Crystal; Symmetry; System; Functional; Remark; Result
C_Ga near the Al2O3/GaN(0001) interface; -; 5.9 Å into the GaN from interface 1, the Ga face, (0001), of GaN against Al2O3; HSE06; "one site in one model; one charge is only metastable; this method missed its lab check"; "transition level above valence band of GaN (+1/0) 3.26 eV; transition level above valence band of GaN (0/-1) 3.53 eV"
a single Bi adatom on Si(100)-(2×1), with one Cl on each dimer atom; -; -; transition-state theory on PBEsol with r2SCAN+rVV10's prefactor; "the same calculation in r2SCAN+rVV10 missed its lab check on barriers; the adatom is metastable, as it's lower once it enters or rearranges the surface; the prefactor is assumed, and may be tenfold off; only a scale, as the barrier is under 3 kT"; "rate per path of hopping in the second easiest direction (25 °C) 6.2e+10 s⁻¹; rate per path of hopping in the second easiest direction (100 °C) 8.9e+10 s⁻¹; rate per path of hopping in the second easiest direction (250 °C) 1.3e+11 s⁻¹; rate per path of hopping in the second easiest direction (400 °C) 1.7e+11 s⁻¹"
polar orthorhombic (Pca21) HfO2 with Mg on 6.25% of the cation sites and Mo on 6.25% of the cation sites; -; stress-free, one quasi-random Hf28Mg2Mo2O64 cell; LDA; -; "mean static permittivity (at fixed strain) 22.7; static permittivity along the long axis a (at fixed strain) 20.3; static permittivity along b (at fixed strain) 24.8; static permittivity along the polar axis c (at fixed strain) 23.0"
bare Mo(110) slab; -; one impact of a neutral 50 eV Ar atom, incident along the normal, aimed at a point 0.1 Å from the middle of the widest gap between the top atoms, on a line that passes 1.56 Å from Mo at the top and 1.72 Å from Mo at the top, slab at 0 K, depths below the host's highest atom, negative above it; r2SCAN molecular dynamics; one trajectory, not a mean; kinetic energy of the projectile (at 209 fs) 3.06 eV
Cu(dmap)2 adsorbed on Al/Cu-terminated η2-CuAl(001) (axes b < c < a); -; dmap: 1-dimethylamino-2-propoxide; RPBE//rev-vdW-DF2; the same calculation in rev-vdW-DF2 missed its lab check; "adsorption energy (negative if bound) -2.72 eV; formation energy (against Cu(s), CH4(g), H2O(g), NH3(g) and H2(g)) 10.37 eV"
reaction Ru(CH2CHCH2)2(cod)* → Ru(CH2CHCH2)(CH2CCH2)(cod)* + H* on Ru(0001) precovered with 7.5 NH per nm²; -; 1.59 nm² cell, cod: 1,5-cyclooctadiene; rev-vdW-DF2; "this method missed its lab check on clean surfaces' barriers; the layer has a lower arrangement that the search missed; any barrier to entering the layer is left out"; energy of the transition state relative to the gas-phase reactant -0.20 eV
RuH(PF3)3 adsorbed on Al/Ru-terminated RuAl(110); -; -; rev-vdW-DF2; "this method missed its lab check; some starts fell apart, so it may be short-lived"; formation energy (against Ru(s), HF(g), PH3(g) and H2(g)) -7.86 eV
a free-standing (101) film of 6 cation layers cut from tetragonal (P42/nmc) ZrO2; -; indexed on a 3.6 × 3.6 × 5.2 Å cell, bare, doped with 2 Nd for Zr and 1 O vacancy per 45 Å² cell, dopants in the second cation layer; one-shot HSE06 on r2SCAN+rVV10 orbitals and geometries; not checked against measurements; solution energy (taking up hexagonal Nd2O3 and giving off monoclinic ZrO2) -0.643 eV per Nd
amorphous Ga-Zn oxide (Ga:Zn = 5:1); -; "O atom (neighbours Ga at 1.82 Å (which has 4 O), Ga at 1.86 Å (3 O), Zn at 1.95 Å (3 O); 2.93 Å from the defect) at an O vacancy (charge 0; the missing O was bonded to 3 Ga; nearest metals Ga at 1.4 Å, Ga at 1.6 Å, Ga at 2.6 Å, Ga at 3.3 Å and Ga at 3.3 Å)"; LAK on r2SCAN geometries; "such values missed their lab check; a learned potential made the glass; includes a lasting rearrangement of the glass"; "quadrupole coupling C_Q of ¹⁷O 5.36 MHz; field-gradient asymmetry η 0.40"
defect complex of an oxygen vacancy and an added sulfur atom near the a-HfO2/a-In2O3 heterointerface; -; 5.4 Å into the amorphous HfO2 from interface 1; HSE06; one site in one model; "net spin moment (charge state +3) 1 μB; length of the S atom's shortest bond, to O (charge state +3) 1.567 Å; intrinsic atomic orbital (IAO) charge of the S atom (charge state +3) 0.47 e; largest Hirshfeld spin of one atom, on S (charge state +3) 0.61 μB"
reaction Co(CH3C(CH2)CH3)(tmeda)Cl* → Co(tmeda)Cl* + CH3C(CH2)CH3* on Al/Co-terminated CoAl(110); -; tmeda: tetramethylethylenediamine; harmonic transition-state theory on RPBE//rev-vdW-DF2; a bond is so stretched that an adsorbate may be little more than its pieces; "log10 of the forward rate constant in s⁻¹ (200 °C) 11.9; log10 of the forward rate constant in s⁻¹ (300 °C) 12.5; log10 of the forward rate constant in s⁻¹ (400 °C) 12.9"
a Si dangling bond (backed by three N) with added H near the interface of Si3N4 on the polar faces of Al0.25Ga0.75N; -; 5.1 Å into the amorphous Si3N4 from interface 2, the N face, (000-1), of Al0.25Ga0.75N against Si3N4; r2SCAN; "one site in one model; this method missed its lab check"; "Si-H bond length (charge state 0) 1.471 Å; harmonic Si-H stretch wavenumber (charge state 0) 2287 cm-1; anharmonic Si-H stretch wavenumber (charge state 0) 2225 cm-1; harmonic Si-D stretch wavenumber (charge state 0) 1645 cm-1; anharmonic Si-D stretch wavenumber (charge state 0) 1613 cm-1"
a-InZnO (In:Zn = 2:1); -; O atom (bonded to 2 In and 2 Zn at 1.95 to 2.42 Å), defect-free, quenched sample 3; r2SCAN with semicore states; "such values missed their lab check; a learned potential made the glass; the sign means little, as η is near 1"; quadrupole coupling C_Q of ¹⁷O 1.68 MHz
H at an interstitial site in amorphous In-Ge oxide (In:Ge = 5:1 at. ratio); -; Fermi level at the conduction band minimum, against ½H2; HISS; "a learned potential made the glass; not checked against measurements"; "standard deviation over sites of the formation energy (charge +1) 0.35 eV; standard deviation over sites of the formation energy (charge -1, counting only the hydride at -1) 0.29 eV"
dissociation of adsorbed cyclo[CH2CHCHCHCHCH] into adsorbed C6H6 and H on the Rh(100) surface; -; -; harmonic transition-state theory on rev-vdW-DF2; "this method missed its lab check on barriers; the saddle is mainly another motion than the bond's breaking"; "log10 of the forward rate constant in s⁻¹ (200 °C) 10.7; log10 of the forward rate constant in s⁻¹ (300 °C) 11.0; log10 of the forward rate constant in s⁻¹ (400 °C) 11.2; log10 of the backward rate constant in s⁻¹ (300 °C, per site at unit coverages) 2.4"
reaction O2* → 2 O* on Si-terminated HfSi(210) (axes b < c < a); -; -; harmonic transition-state theory on RPBE//rev-vdW-DF2; "it probably has a faster way to split; the saddle is mainly another motion than the bond's breaking"; "log10 of the forward rate constant in s⁻¹ (200 °C) 12.2; log10 of the forward rate constant in s⁻¹ (300 °C) 12.2; log10 of the forward rate constant in s⁻¹ (400 °C) 12.3; log10 of the backward rate constant in s⁻¹ (300 °C, per site at unit coverages) -32.8; log10 of the reaction probability per collision from the gas (300 °C) 0.0"
amorphous Ta2O5 with 4.7 OH groups/nm²; -; "O atom (in C7H12HfNO; bonded to H and Hf, and to Ta of the surface) of the adsorbed product of the step O-Hf(C5H5)(NMe2)2* + H2O → O-Hf(C5H5)(NMe2)(OH)* + HNMe2 (earlier: HfCp(NMe2)3 binds at O-H and loses NMe2 as HNMe2), coverage 0.79 per nm²"; r2SCAN+rVV10; "one small patch, and a learned potential made the glass; the surface is metastable, as it has a lower form; the product may have lower forms"; "bond length O-H 0.96 Å; bond length O-Hf 2.08 Å; bond length O-Ta (to the surface) 2.21 Å; height above the adsorbate-free surface's top heavy atom -1.5 Å"
a-InZnO (In:Zn = 5:1); -; O atom (bonded to 3 In at 2.08 to 2.14 Å), defect-free, quenched sample 6; LAK on r2SCAN geometries; "such values missed their lab check; a learned potential made the glass"; quadrupole coupling C_Q of ¹⁷O 5.15 MHz
encounter complex of the gas-phase protolysis Ti(CH3CH(CH3)O)4 + HCOOH → Ti(CH3CH(CH3)O)3(HCOO) + CH3CH(CH3)OH; -; singlet; ωB97X-D3(BJ); -; "Ti-O distance (bond that the reaction breaks) 1.92 Å; Ti-O Mayer bond order (bond that the reaction breaks) 0.63; H-O distance (bond that the reaction breaks) 1.06 Å; H-O Mayer bond order (bond that the reaction breaks) 0.77; Ti-O distance (bond that the reaction forms) 2.29 Å; Ti-O Mayer bond order (bond that the reaction forms) 0.30"
AlN(0001) with 75% F coverage relative to the top-layer Al sites; -; "surface Al atom (bonded to 3 N, and to C of the adsorbate; 1.6 Å below the adsorbate-free surface's top heavy atom) beside reacted InMe3 (split into C2H6In (on Al and F) and CH3 (on Al)), coverage 1.00 per nm²"; HSE06 ΔSCF on r2SCAN+rVV10 geometries; "its lab check passed, but had no case like this; the slab has an unscreened polarization field; the slab's own field lowers the top's lines by roughly 0.55 eV against the substrate's; its calibration, in a metal, may not carry over; other products may be lower"; core-level Al 2p3/2 binding energy (from the vacuum level of the adsorbate-free surface, calibrated to one measured line) 79.15 eV
MgZnO2:Si (space group Pmc2₁) with Si substituting 12.5% of Mg, [Si_Mg] = 2.6×10²¹ cm⁻³; -; ordered alloy, periodic array of neutral dopants, at the undoped r2SCAN lattice, no spin-orbit coupling; TASK on r2SCAN geometries; not checked against measurements; dopant scattering potential for electrons (rms matrix element times cell volume, between states 0.96 Å⁻¹ apart and 1.88 eV from the band edge) 47 eV Å³
(0001) face of beta-Si3N4 carrying 6.0 NH2 sites and 6.0 NH sites per nm²; -; "band of the Si-N stretch of NH2 bonded to Si (mixed with the motion of the slab's own bonds; the higher in wavenumber of 2 such; 2 modes per cell) at the reacting site after the step N-HfCl(NH2)2* + NH3 → N-Hf(NH2)3* + HCl (earlier: HfCl4 binds at N-H and loses Cl as HCl, then NH3 replaces the grafted group's Cl with NH2, releasing HCl (twice)), 1.5 nm² cell"; PBEsol; "not checked against measurements; the product may have lower forms; less sure, as it couples to atoms that were held; rough, from few k-points"; infrared intensity (per cell, summed over both in-plane directions) 180 km/mol
GaP; -; iridium substituting for gallium (Ir_{Ga}), net spin 3 μB at charge -1 and 2 μB at charge -2; r2SCAN; the spin is unsure; "mass-weighted displacement ΔQ between the charge states (-1/-2) 2.52 amu^½ Å; largest displacement of an atom between the charge states (-1/-2) 0.13 Å"
tetragonal InAlP2; P-4m2, no. 115; tantalum substituting for aluminum (Ta_{Al}); HSE06; -; "zero phonon line (electron capture at charge +1) 1.17 eV; relaxation energy (electron capture at charge +1) 0.13 eV; emission peak if radiative (electron capture at charge +1) 1.04 eV; emission width at 300 K (electron capture at charge +1) 0.19 eV"
hexagonal TaN; P-62m, no. 189; bromine at an interstitial site (Br_{i}), most stable site, Br takes a site of N and pushes that atom out, Br next to 5 Ta and 4 N, host N displaced off the lattice sites; r2SCAN; -; "vibrational energy ħω of Br in the fixed host (lowest of three modes) 32 meV; vibrational energy ħω of Br in the fixed host (middle of three modes) 35 meV; vibrational energy ħω of Br in the fixed host (highest of three modes) 44 meV"
hexagonal Os; P63/mmc, no. 194; unsupported (0001) film with a thickness of 0.65 nm, made, 3 atomic layers, with 7.7 F atoms/nm² adsorbed in an ordered layer on the top face, 300 K, current along [11-20]; RPBE on rescaled r2SCAN geometries; not checked against measurements; "ballistic conductance per width 8.58 G₀/nm; ballistic conductance per cross-sectional area 1.02 ×10¹⁵ S/m²; ratio to the bulk's ballistic conductance per area 0.870; ratio to the bulk's conductivity (at the same constant relaxation time) 0.759; ratio to the clean film's ballistic conductance (along the same crystal direction) 0.692"
InGaZnO4; P2/m; W on In's site next to Zn on Ga's site, with its cations ordered, on the In site with 6 O neighbours at a mean 2.19 Å, net spin 1 μB at charge +1 and 2 μB at charge 0, in a metastable form at charge +1; HSE06; such barriers missed their lab check, and real ones can be far lower; classical capture barrier from the configuration-coordinate curves (electron capture at charge +1) 0.18 eV
an N vacancy near the interface of Si3N4 on Si(001); -; 0.5 Å into the Si from interface 2, at a site bonded to 3 Si; r2SCAN; "one site in one model; one charge is only metastable; the carrier is trapped on other atoms nearby; its rebonding leaves an atom further out short of a bond; the same calculation in HSE06 missed its lab check"; transition level above valence band of Si (+1/0) -0.19 eV
bare InAs(110); -; "band of the rock of CH3 bonded to N (the lower in wavenumber of 2 such; 3 modes per cell) at the reacting site after the step SiMe3(NMe2) → SiMe3* + NMe2*, 1.6 nm² cell"; PBEsol; "not checked against measurements; the product may have lower forms"; infrared intensity (per cell, field normal to the surface) 1.4 km/mol
hexagonal GaN; P63mc, no. 186; primary N recoil, wurtzite structure, bonded to 4 Ga, 192-atom cell at 0 K, kicked along [-0.79 -0.21 1 -0.34], 40° from pointing at a bonded neighbour, on a line that passes 1.2 Å from the Ga atom 1.5 Å ahead, one trajectory after a recoil of 42.8 eV; r2SCAN molecular dynamics; -; "kinetic energy of the struck atom (at 293.73 fs) 1.05 eV; kinetic energy of the struck atom (at 440.4 fs) 0.09 eV"
amorphous InGaZnO_x (In/Ga/Zn molar ratio 3/2/1); -; "Ga atom (bonded to 4 O; 3.66 Å from the defect) at an O vacancy holding one H (charge -1; as H on metal; the missing O was bonded to 2 In and 2 Ga; nearest metals Ga at 1.6 Å, In at 2.1 Å, Ga at 2.2 Å, In at 2.8 Å and Zn at 3.4 Å)"; r2SCAN; "such values missed their lab check; a learned potential made the glass; it may ionize in a larger cell; metals trap two of the electrons, and in HSE06 such forms are almost never as stable as charge +1"; "quadrupole coupling C_Q of ⁷¹Ga 19.9 MHz; field-gradient asymmetry η 0.30"
gaseous CF3CH2CF3; -; name: 1,1,1,3,3,3-hexafluoropropane; binary-encounter-Bethe (BEB) theory on G0W0 levels//ωB97X-D3(BJ); not checked against measurements; "electron-impact ionization rate coefficient (Maxwellian electrons, kT = 2 eV) 2.2e-17 m³/s; electron-impact ionization rate coefficient (Maxwellian electrons, kT = 3 eV) 4.1e-16 m³/s; electron-impact ionization rate coefficient (Maxwellian electrons, kT = 5 eV) 5.2e-15 m³/s; electron-impact ionization rate coefficient (Maxwellian electrons, kT = 10 eV) 4.5e-14 m³/s"